Simulation summary

CoAgSi2 (space group Pmn21), at 6 GPa by PBEsol -> volume 13.2 Å³ per atom
PbSnSSe (space group R3m) by PBE -> volume 27.3 Å³ per atom